Calculated properties

r2SCAN+U run on Rb₂MnPdF₆ (P4/mmm) finished: volume = 15.6 A^3/atom
r²SCAN run on Zr₂AlN MAX phase finished: bulk elastic modulus = 151 GPa